Formula	Symmetry	Theory	Energy of formation [eV per atom]
zinc-blende BePo	F-43m	DFT-HSE06	-0.18
AsGdSe	P4/nmm	DFT-r2SCAN	-1.62
Na3Ni4O8	C2/m	r²SCAN+U	-1.26
Ag2BaS4Sn	I222	DFT-HSE06	-0.90